First-principles data

Formula  Space group  Case  Theory  Remark  Result  expt.
YCu4P3  P4/nmm  -  r²SCAN  -  elastic shear modulus 47 GPa; E-modulus 125 GPa  -
ScGa(BO3)2  #148  -  r2SCAN, from the elastic constants  -  vL (polycrystal) 8.89 km s⁻¹; polycrystalline shear wave velocity vs 4.91 km s⁻¹; Debye characteristic temperature from elastic data 765 K  -
MgSc2Te4  C2/m  -  r2SCAN+rVV10  -  formation energy from the elements -1.33 eV/atom  -
ScHf3Zr2  #183  -  r²SCAN  -  ρ_calc 9.42 g/cc; E_coh 5.74 eV/atom; DOS at the Fermi level 0.504 per eV per atom  -
ZnGaPS  #31  temperature: 300  r²SCAN  -  lattice thermal conductivity along the most conductive direction at 300 K (BTE, r2SCAN) 32.98 W/(m·K); isotope-pure κph at T = 300 K, averaged over directions (BTE, r2SCAN) 32.57 W/(m·K); four-phonon scattering fraction for heat-carrying modes at 300 K from the Boltzmann transport equation with r2SCAN 10.9 %; κ-weighted median phonon MFP (r2SCAN, BTE, 300 K) 545.2 nm; κph,a (300 K, r2SCAN BTE) 32.98 W/(m·K); b-axis κl at T = 300 K obtained by solving the BTE with the r²SCAN functional 29.57 W/(m·K)  -
MgZn7O8  P3m1  -  AMSET without the carriers' screening of phonons (r2SCAN's bands fitted to HSE06's, with spin-orbit coupling)  -  POP share of the total hole scattering rate at 900 K (pure crystal) 92 %; AMSET peak σS² along the most favorable axis divided by σS² along the least favorable axis at equal p-type doping and 900 K 1.0; peak thermoelectric power factor (PF) for holes along the most favorable axis calculated with AMSET at 900 K 6.9 μW/(cm K²); AMSET electrical conductivity at 900 K for a hole concentration of 10¹⁹ cm⁻³ 2 S/cm; μp from AMSET at 900 K and 10¹⁹ holes/cm³ 1 cm2/V·s  -
chalcopyrite CuGaS2  #122  -  an optimally tuned hybrid (PBE-based, with a spin-orbit correction)  -  calculated lowest direct band gap minus fundamental band gap from the optimally tuned hybrid 0.00 eV  -
delta-AlO(OH)  #31  -  r²SCAN  -  ρ_calc 3.54 g/cc; formation energy ΔEcp relative to the most competing phases 26 meV atom⁻¹; E_coh 5.37 eV/atom  density 3.533 g/cm³ (δ)
Bi2Ge2S5  #164  -  HSE06, on the structure from r2SCAN+rVV10  -  electronic contribution to the relative permittivity at the HSE06 level 15.13  -
K2BeF4  #62  -  r2SCAN+rVV10  -  net magnetic moment μ 0.00 μ_B/atom  -
Sc2AgHg  #225  -  r²SCAN  -  ρ_calc 8.02 g/cc; formation energy ΔEcp relative to the most competing phases 3 meV atom⁻¹; E_coh 3.24 eV/atom; DOS at the Fermi level 0.72 per eV per atom  -
FeB-type ZrGe  -  -  r²SCAN  -  volume per atom 18.8 Å³ per atom  -
MgNi4O8  #166  temperature: 300, mass of: Mg, mass: 184.0  Boltzmann equation in r2SCAN+U, with Mg's mass set to 184  without scattering by spins  κl,avg (300 K, BTE, r2SCAN+U, mass of one element modified) 19.54 W/(m·K); phonon thermal conductivity κph in the best heat-conducting direction at 300 K with the mass of one atomic species altered (Boltzmann transport, r2SCAN with a Hubbard U correction) 25.25 W/(m·K); smallest principal value of the lattice thermal conductivity tensor at 300 K from the Boltzmann transport equation with r²SCAN+U and a modified mass for one element 8.11 W/(m·K); lattice thermal conductivity anisotropy ratio κ_max/κ_min at 300 K (BTE, r2SCAN+U, one element's mass changed) 3.11; mean lattice thermal conductivity κl at 300 K with all elements monoisotopic and one assigned a different mass (Boltzmann transport, r2SCAN with a Hubbard U) 20.81 W/(m·K); κ_lat(300 K) along the a axis from the BTE with r2SCAN+U force constants and mass substitution on one element 25.25 W/(m·K)  -
Sr2MnS3  #62  -  Boltzmann equation in r2SCAN+rVV10  without scattering by spins  max/min LTC anisotropy at 300 K (DFT-r2SCAN + BTE) 2.07; minimum principal component of κph(300 K) from the BTE at the r²SCAN level 1.68 W/(m·K); isotropically averaged lattice contribution to the thermal conductivity at 300 K (vdW-corrected r2SCAN) 2.5 W/(m·K)  -
ScHf5(0001)  #189  -  r²SCAN  -  surface formation energy 1.91 J m⁻²  -
Zr2CO  C2/c  -  r²SCAN  -  r2SCAN superconducting gap anisotropy on the Fermi surface 63 %; clean-limit coherence length (r2SCAN) 224 nm; clean-limit London penetration depth 49 nm; λ⟨ω²⟩ (r2SCAN) 782 meV²; logarithmic moment ω_log of the Eliashberg spectral function at the r2SCAN level 30.6 meV  -